Computed values

PBE0-D3(BJ)/SMD//B3LYP-D4 with 12 explicit outer waters gives the addition of one SO₄²⁻ to aqueous [Ag(SO₄)(H₂O)₃]⁻, giving [Ag(SO₄)₂(H₂O)]³⁻ with release of 2 H₂O (ligand, in any protonation state: sulfate) (remark: the same calculation in ωB97M-V/SMD missed its lab check; the method's mean absolute error on like measurements is 3.3 log units) a log10 of the stability constant at 25 °C of -0.9. r2SCAN-D4/SMD//B3LYP-D4 with 12 explicit outer waters predicts that the aqueous complexation of [V(H₂O)₆]³⁺ with the dianion C₄H₄O₆²⁻ yielding [V(C₄H₄O₆)(H₂O)₄]⁺ plus 2 H₂O (ligand, in any protonation state: L-tartrate) (remark: the same calculation in ωB97M-V/SMD missed its lab check; the method's mean absolute error on like measurements is 2.9 log units) has a log10 of the stability constant at 25 °C of 8.2.